Simulation summary

KLiPtF6 [P312] was studied in DFT-r2SCAN (remark: without LO-TO splitting), where its highest Γ-point phonon frequency equals 593 1/cm.
Pt₂YCa [P4/mmm, No. 123] was studied in PET-MAD-S 1.6 (machine-learned potential) (remark: without LO-TO splitting), where its highest Γ-point phonon frequency equals 228 1/cm.
YOF (yttrium oxyfluoride) [P4/nmm, No. 129] was studied in DFT-r2SCAN (remark: without LO-TO splitting), where its highest Γ-point phonon frequency equals 545 1/cm.
IrCeSi₃ [I4mm, No. 107] was studied in DFT-r2SCAN (remark: doubtful; without LO-TO splitting), where its highest Γ-point phonon frequency equals 400 1/cm.